Computed values

AgYMg$_2$ (F$\bar{4}$3m) was studied in HSEsol+SOC, where its calculated band gap equals 0.0 eV.
A neutral Zr vacancy in ZrTi2N (Cmmm) (36-atom cell, from the pure elements) was studied in HSE06 hybrid DFT (remark: doubtful: it includes the strain energy of another functional's geometry), where its defect formation energy equals 5.0 eV.
Within DFT (PBEsol), In$_3$Au$_2$ (P6$_3$/mmc) is found to have a density of states within about 0.2 eV of the Fermi level of 0.357 states/eV per atom.
A substitutional Sr impurity at the Yb site in ytterbium orthovanadate (YbVO$_4$) (I4$_1$/amd) (1 of 6 replaced) was studied in r2SCAN meta-GGA (remark: 4f moments left out), where its density of states within about 0.4 eV of the Fermi level equals 0.426 states/eV per atom, its spin polarisation near the Fermi level equals -17.78 %, its net spin moment of the cell equals 0.864 μB and its largest spin moment on one atom equals 0.064 μB.
Neutral antisite Ta on the Al sublattice (next to 5 Al, 8 Fe and 1 Ta) in Al$_3$Fe$_4$Ta (P4/mmm) (32 atoms/cell) was studied in BEEF-vdW, where its density of states within about 0.4 eV of the Fermi level equals 0.719 states/eV per atom, its spin polarisation near the Fermi level equals -42.51 %, its net spin moment of the cell equals 4.698 μB and its largest spin moment on one atom equals 1.036 μB.
Within r2SCAN meta-GGA, a substitutional Cl impurity at the F site in a sheet of AcFBrI (1 of 9 replaced) is found to have a lattice constant a of 4.482 Å, a height between the outermost atoms of 4.375 Å, a mean distance from the doped site to its 3 nearest neighbours of 2.870 Å and a change in area per atom of 2.982 %.
Within DFT-LDA, a (100) slab of Bi$_2$SnBa$_2$ (Cmc2$_1$) (9.4 Å thick) is found to have an electron affinity of 2.8 eV.
A slab cut parallel to the (100) plane of ZnAuNi$_2$ (with a thickness of about 8 Å, orientation given in the ordered crystal's own axes) was studied in DFT (PBEsol), where its calculated band gap equals 0.0 eV.